1. CoNiSi4 [P4/mmm]: MACE-MPA-0 (machine-learned potential) atomic volume 13.1 Å^3/atom
2. InGa₂As₂Sb [P3m1]: DFT-PBEsol atomic volume 26.6 Å^3/atom